DFT results

formula & symmetry & theory & plasma frequency of the conduction electrons [eV] \\
\hline
monoclinic Cs$_6$Au$_3$Hg & P2$_1$/m & r²SCAN, from the optical spectrum & 1.15 \\
NbNi4 & I4/m & r²SCAN, from the optical spectrum & 2.98 \\
hexagonal TmMg$_3$Au$_2$ & P$\bar{6}$2m & r²SCAN, from the optical spectrum & 3.33 \\
orthorhombic V$_6$Cr$_5$Al & Immm & r²SCAN, from the optical spectrum & 3.49 \\
monoclinic Zr$_4$N$_3$ & C2/m & r²SCAN, from the optical spectrum & 3.98 \\
orthorhombic Fe$_{13}$Ga$_3$ & Amm2 & r²SCAN, from the optical spectrum & 4.48 \\
NbVInC & P-3m1 & r²SCAN, from the optical spectrum & 3.12 \\
orthorhombic La$_2$Zn$_5$Sn & Cmcm & r²SCAN, from the optical spectrum & 2.74 \\